First-principles data

At the SevenNet-0 (machine-learned potential) level, Y$_3$InPN$_3$ in P4/mmm, no. 123 (remark: doubtful: the cell and its end members may not have kept one structure) shows an energy relative to the composition-weighted average of Y$_3$InN$_4$ and Y$_3$InP$_4$ in their Pm$\bar{3}$m forms of 278.7 meV/atom.